Computed values

DFT-PBE gives Zn3Cd3Se3TeS2 (Cm) (remark: doubtful: it includes the strain energy of another functional's geometry) a mixing enthalpy with respect to R3m CdZnSeTe and R3m CdZnSeS of -1.365 meV atom⁻¹.